First-principles data

Within GGA-PBEsol, monoclinic BeSn₂ZnTe₄ (C2/m) is found to have a density of states within about 0.2 eV of the Fermi level of 0.294 states/eV per atom. Ru3PtAl4 (Pmmm) was studied in HSE, where its density of states within about 0.2 eV of the Fermi level equals 0.234 states/eV per atom. tetragonal YCo₂SiP (I4mm) was studied in r2SCAN+rVV10, where its density of states within about 0.2 eV of the Fermi level equals 0.420 states/eV per atom, its spin polarisation near the Fermi level equals 17.54 % and its largest spin moment on one atom equals 0.719 μB. Within GGA-PBEsol, orthorhombic Mo₂IrNi (Cmmm) is found to have a density of states within about 0.2 eV of the Fermi level of 0.821 states/eV per atom, a mean Fermi velocity of 3.915 10⁵ m/s, a shear modulus (Hill average) of 144.4 GPa, a Young's modulus (Hill average) of 373.3 GPa, a Drude plasma energy (mean over directions) of 6.158 eV and a resistivity times mean free path, ρλ (mean over directions) of 7.269 10⁻¹⁶ Ω m². rhombohedral Hf₃Te₅Se (R3) (fixed Ti₃Te₅Se cell) was studied in r2SCAN+rVV10, where its density of states within about 0.2 eV of the Fermi level equals 0.265 states/eV per atom. monoclinic Fe₂GaC (C2/m) was studied in HSE (remark: not the ground state), where its density of states within about 0.2 eV of the Fermi level equals 0.227 states/eV per atom, its spin polarisation near the Fermi level equals -22.01 % and its largest spin moment on one atom equals 1.798 μB. 1T-niobium diselenide was studied in rVV10, where its density of states within about 0.2 eV of the Fermi level equals 0.647 states/eV per atom and its mean Fermi velocity equals 4.280 10⁵ m/s. cubic CdRhPdZn (F-43m) was studied in WC, where its density of states within about 0.2 eV of the Fermi level equals 0.228 states/eV per atom and its mean Fermi velocity equals 7.846 10⁵ m/s. tetragonal ZrPd₂Au (I4/mmm) was studied in HISS+SOC, where its density of states within about 0.2 eV of the Fermi level equals 0.271 states/eV per atom and its mean Fermi velocity equals 7.043 10⁵ m/s. tetragonal Hf₄Al (I4/m) was studied in HSE, where its density of states within about 0.2 eV of the Fermi level equals 0.897 states/eV per atom, its shear modulus (Hill average) equals 57.46 GPa, its Young's modulus (Hill average) equals 146.1 GPa, its elastic constant C11 equals 159.9 GPa, its elastic constant C12 equals 77.78 GPa and its elastic constant C13 equals 81.74 GPa. Within TM, orthorhombic Ca₆PtAg (Amm2) (uniaxially strained by +2.25% along [010]) is found to have a density of states within about 0.2 eV of the Fermi level of 0.737 states/eV per atom. monoclinic La₄CSeS₂ (P2/m) was studied in LAK, where its density of states within about 0.2 eV of the Fermi level equals 0.337 states/eV per atom. orthorhombic TaMo₂N₃ (Amm2) was studied in HSE, where its density of states within about 0.2 eV of the Fermi level equals 0.411 states/eV per atom. Within PBEsol+SOC, tetragonal EuCuGe₃ (I4mm) is found to have a density of states within about 0.2 eV of the Fermi level of 0.561 states/eV per atom, a largest spin moment on one atom of 6.503 μB and a largest orbital moment on one atom, in size of 0.277 μB. Zr3Ti3CoSe2 (P-62m) was studied in HSE, where its density of states within about 0.2 eV of the Fermi level equals 0.433 states/eV per atom. hexagonal titanium monosilicide (P6₃/mmc) was studied in r²SCAN, where its density of states within about 0.2 eV of the Fermi level equals 0.542 states/eV per atom and its mean Fermi velocity equals 5.303 10⁵ m/s.